Formula	Space group	Theory	Remark	B/G	P-wave velocity VP [km s⁻¹]	Transverse speed of sound [km s⁻¹]	Average elastic wave velocity vm [km s⁻¹]	Debye temperature θD [K]	Lower limit of lattice thermal conductivity [W m-1 K-1]	experiment
YPt2Al5 intermetallic	#71	r²SCAN	metallic, and in good metals electrons carry most of the heat	2.06	5.22	2.83	3.16	360	0.89	-
Ba2Ni(BO3)2	#12	r²SCAN+U	-	3.38	4.99	2.30	2.59	333	1.0	-
Rh6Zn5In intermetallic	#71	r²SCAN	metallic, and in good metals electrons carry most of the heat	2.30	5.33	2.79	3.13	388	1.1	-
Zr2CoRhBi2	Pm	r²SCAN	-	2.13	4.60	2.47	2.76	299	0.70	-
Ca3Mo2O7	Cc	r²SCAN+U	-	2.30	7.29	3.83	4.28	546	1.5	-
NbWSi4	C2/m	r²SCAN	metallic, and in good metals electrons carry most of the heat	1.21	7.48	4.69	5.16	638	1.6	-
Sc4GePSe2	#10	r²SCAN	metallic, and in good metals electrons carry most of the heat	1.46	6.08	3.63	4.02	439	1.0	-
La3Ni2In7 intermetallic	#65	r²SCAN	metallic, and in good metals electrons carry most of the heat	2.21	3.84	2.04	2.28	233	0.52	-
BaMg2Au2Ga2	R-3m	r²SCAN	metallic, and in good metals electrons carry most of the heat	2.59	3.47	1.75	1.96	205	0.48	-
Ni2InSe2S	Cc	r²SCAN	-	2.59	4.14	2.09	2.34	252	0.60	-
Cd3O2Cl2	#14	r²SCAN	-	3.31	4.31	2.00	2.25	254	0.66	-
Mg3Zr2 intermetallic	#166	r²SCAN	metallic, and in good metals electrons carry most of the heat	2.03	5.06	2.76	3.08	325	0.74	-
HgP2 (mercury phosphide)	#33	r²SCAN	-	1.91	4.11	2.28	2.54	265	0.59	-
Ba4Ca3 intermetallic	#139	r²SCAN	metallic, and in good metals electrons carry most of the heat	1.55	2.78	1.63	1.81	140	0.23	-
La3TiAl8 intermetallic	#160	r²SCAN	metallic, and in good metals electrons carry most of the heat	1.65	5.46	3.16	3.51	378	0.86	-
CrZrSnO6 (chromium zirconium tin oxide)	#102	r²SCAN+U	-	2.40	7.72	4.00	4.47	590	1.7	-
Co2SbTe3	#6	r²SCAN	metallic, and in good metals electrons carry most of the heat	1.53	4.51	2.66	2.95	316	0.71	-
Sc6SbAs5	#12	r²SCAN	metallic, and in good metals electrons carry most of the heat	1.56	5.71	3.35	3.72	399	0.90	-
ScTa3C4	Cmmm	r²SCAN	metallic, and in good metals electrons carry most of the heat	1.33	7.12	4.36	4.82	639	1.7	-
Rh2GaAl intermetallic	#123	r²SCAN	metallic, and in good metals electrons carry most of the heat	2.23	6.05	3.20	3.58	449	1.2	-
CaNi2Zn10 intermetallic	#69	r²SCAN	metallic, and in good metals electrons carry most of the heat	2.40	4.54	2.35	2.63	321	0.86	-
LaRhAl3	I4mm	r²SCAN	metallic, and in good metals electrons carry most of the heat	2.41	5.18	2.68	3.00	328	0.79	-
HfZr2Pd4As4	Pm	r²SCAN	metallic, and in good metals electrons carry most of the heat	2.41	4.81	2.49	2.78	315	0.79	-
Dy6Ni2Ga intermetallic	#71	r²SCAN	metallic, and in good metals electrons carry most of the heat	2.48	3.27	1.67	1.87	193	0.44	-
Cs2NaAlSb2 (cesium sodium aluminum antimonide)	#72	r²SCAN+rVV10	-	2.03	2.75	1.50	1.67	150	0.29	-
CaThBr6 (calcium thorium bromide)	#51	r²SCAN+rVV10	-	2.18	2.82	1.50	1.68	163	0.34	-
CaCu2SnS4 (calcium copper tin sulfide)	#121	r²SCAN	-	4.31	4.60	1.94	2.19	232	0.60	-
Ca2Ir2Zn	Immm	r²SCAN	metallic, and in good metals electrons carry most of the heat	2.32	4.19	2.19	2.45	267	0.64	-
Na3Li3Fe2F12 (sodium lithium iron fluoride)	#230	r²SCAN+U	-	1.90	5.17	2.88	3.20	420	1.2	-
YIr2Ge2	P4/nmm	r²SCAN	metallic, and in good metals electrons carry most of the heat	3.33	4.61	2.13	2.40	275	0.73	-
La6SbS5	#12	r²SCAN+rVV10	metallic, and in good metals electrons carry most of the heat	1.90	4.86	2.70	3.01	299	0.64	-
WZ aluminum arsenide	-	r²SCAN	-	1.74	6.02	3.44	3.82	400	0.89	AlAs (F-43m): longitudinal speed of sound = 5.7 km/s (approximate, derived from GaAs/AlAs superlattice line frequencies with elastic model, along growth axis, Raman folded acoustic phonons); AlAs (sphalerite, F-43m): Debye temperature = 400 K